Task: estimate the r2SCAN result for Cr on Si's site in 4H-SiC [P63mc] (4H polytype, hexagonal (h) Si site, neutral, 2 unpaired electrons).
Answer: on-site force constant of Cr (softest direction) 21.8 eV/Å², on-site force constant of Cr (intermediate direction) 22.1 eV/Å² and on-site force constant of Cr (stiffest direction) 22.1 eV/Å²

Task: estimate the HSE06 result for a chromium interstitial defect in c-boron monoarsenide (charge state q = 0) (remark: from a small supercell, whose images affect the defect strongly).
Answer: on-site force constant of Cr (in any direction) 19.7 eV/Å²